Computed values

We ran ωB97M-V//ωB97X-D3(BJ) on gas-phase dissociative attachment (e + TiF(OH)₃ → OH + TiF(OH)₂⁻) (remark: not checked against measurements) and found that its Eth (thermochemical, 0 K) is 3.96 eV.
When an O atom (bonded to 2 Ga and 1 Zn; 3.74 Å from the defect) at interstitial H (charge -1; as H on metal; nearest metals In at 1.9 Å, In at 2.0 Å, In at 2.7 Å, Zn at 2.9 Å and In at 3.2 Å) in In-Ga-Zn oxide (amorphous, 3:1:1 metal atomic ratio) is calculated with LAK on r2SCAN geometries (remark: such values missed their lab check; a learned potential made the glass; usually not the lowest form at this charge; includes a lasting rearrangement of the glass), the ¹⁷O NMR quadrupolar coupling parameter C_Q is 3.98 MHz.
When gaseous Rh(MeCp)(CO)⁺ (cation of: carbonyl(methylcyclopentadienyl)rhodium) is calculated with ωB97M-V//ωB97X-D3(BJ), the 2S+1 (ground state) is 2.
We ran LAK on r2SCAN geometries on a Zn atom (bonded to 5 O at 1.94 to 2.29 Å) in InGaZnO₄ (amorphous, low density, 5.53 g/cm³) (quenched sample no. 1, free of defects) (remark: such values missed their lab check; a learned potential made the glass; the sign means little, as η is near 1) and found that its C_Q (e²qQ/h) of ⁶⁷Zn is 15.3 MHz.
We ran rev-vdW-DF2//r2SCAN+rVV10 on the reaction N(surface) + 3/2 F2(g) → 3 F(surface) + 1/2 N2(g) on AlN(10-10), with one F on each top Al and one H on each top N, after replacing 3.2 N per nm² by 3 F each (0.93 nm² cell) (remark: not checked against measurements; a rebuilt layer, which a real surface needn't reach) and found that its average reaction energy from zero to this coverage is -9.71 eV.
When the Ti(NH₂)I₄* fragmentation step giving TiI₄* + NH₂* on a TiN(100) slab with an N/Ti mixed termination is calculated with optB88-vdW//rev-vdW-DF2 (remark: the same calculation in rev-vdW-DF2 missed its lab check; the top lies below the separated reactants or products), the energy barrier for the surface reaction from the adsorbed initial state is 1.09 eV.
We ran harmonic transition-state theory on rev-vdW-DF2 on CH₃C(CH)CHC(CH₃)CH₂O* → CH₃C(C)CHC(CH₃)CH₂O* + H* on Ru(101̄1) (remark: this method missed its lab check on barriers) and found that its log10(kf/s⁻¹) at 200 °C is 9.8, its log10(kf/s⁻¹) at 300 °C is 10.4, its log10(kf/s⁻¹) at 400 °C is 10.8 and its base-10 logarithm of the per-site reverse rate constant in s⁻¹ at 300 °C and unit coverages is 5.3.
We ran rev-vdW-DF2//r2SCAN+rVV10 on butanethiol adsorbed on pristine Cu(110) (lateral cell area: 1.08 nm²) (remark: this method missed its lab check on desorption) and found that its energy change on adsorption of the intact molecule (negative if bound) is -1.06 eV.
When *SiHF → *SiH + *F on C54-TiSi₂(111) (Si-terminated) is calculated with rev-vdW-DF2 (remark: this method missed its lab check; the surface itself rearranges), the energy barrier for the surface reaction from the adsorbed initial state is 0.77 eV.
When an In atom (bonded to 5 O; 3.68 Å from the defect) at an O vacancy (charge +2; the missing O was bonded to 3 In; nearest metals In at 2.2 Å, In at 2.3 Å, In at 2.3 Å, In at 3.6 Å and In at 3.6 Å) in non-crystalline In-Ga oxide of metal composition In:Ga = 3:1 is calculated with DFT (r2SCAN) (remark: such values missed their lab check, which had only other elements; a learned potential made the glass), the C_Q(¹¹⁵In) is -244 MHz and the ηQ is 0.43.
We ran ωB97M-V//ωB97X-D3(BJ) on the gas-phase dissociative ionization e⁻ + Ta(allyl)Cl4 → Ta(allyl)Cl3 + Cl⁺ + 2 e⁻ (remark: not checked against measurements) and found that its Eth (thermochemical, 0 K) is 16.28 eV.
We ran HSE06 on r2SCAN geometries on a Ga atom (with a share of the trapped electrons; neighbours O at 1.88, 1.92 and 2.00 Å; nearest metal Ga at 2.41 Å; 2.68 Å from the defect) at interstitial H (charge -1; as a hydroxyl; nearest metals Ga at 2.4 Å, Ga at 2.5 Å, Zn at 2.5 Å, Ga at 2.7 Å and Ga at 2.9 Å) in non-crystalline Ga-Zn oxide of metal composition Ga:Zn = 1:1 (remark: such values missed their lab check; a learned potential made the glass; metals trap two of the electrons, and in HSE06 such forms are almost never as stable as charge +1; includes a lasting rearrangement of the glass) and found that its C_Q(⁷¹Ga) is -27.2 MHz and its ηQ is 0.68.
We ran r2SCAN+rVV10//rev-vdW-DF2 on Rh(211) slab with a CH₃ adsorbate layer (simulation cell of 1.07 nm² in the surface plane) (remark: the slab's lower magnetic state isn't used) and found that its average adsorption energy per adsorbate at a coverage of 0.9 nm⁻² (negative if bound) is -2.40 eV, its average adsorption energy per adsorbate at a coverage of 2.8 nm⁻² (negative if bound) is -2.40 eV, its average adsorption energy per adsorbate at a coverage of 5.6 nm⁻² (negative if bound) is -2.17 eV, its average adsorption energy per adsorbate at a coverage of 7.5 nm⁻² (negative if bound) is -2.08 eV, its average adsorption energy per adsorbate at a coverage of 8.4 nm⁻² (negative if bound) is -1.99 eV and its average adsorption energy per adsorbate at a coverage of 9.4 nm⁻² (negative if bound) is -1.90 eV.
When O on N's site in β-Si3N4 (P63/m) (2c (on the threefold axis) N site, charge -1, no free-carrier scattering, 1e20 defects/cm³, averaged over directions) is calculated with PBEsol (partly with r2SCAN force constants) + T-matrix and Boltzmann transport (remark: the same calculation in r2SCAN missed its lab check on dopants that give free carriers; the defect's scattering is probably a little low; this method makes the pure crystal's conductivity far too high), the lattice thermal conductivity at 300 K with defect scattering from force-constant changes only is 92.9 W/(m·K).
We ran PBEsol ΔSCF on r2SCAN+rVV10 geometries on a Cl atom (bonded to Al; accepting an H bond from O; one of 3 alike) of intact adsorbed AlCl3 on (0001) face of SiC (4H polytype) bearing one OH per uppermost Si atom (coverage 1.02 × 10¹⁴ cm⁻²) (remark: its lab check passed, but had no case like this; an idealized termination) and found that its Cl 2p3/2 core ionization energy (relative to the vacuum level of the surface with no adsorbate, calibrated using one experimental peak) is 202.89 eV.
When the gas-phase dissociation SnMe2Cl2 → SnMeCl2 + CH3 is calculated with ωB97M-V//ωB97X-D3(BJ) (remark: not checked against measurements), the BDE(0 K) is 2.92 eV.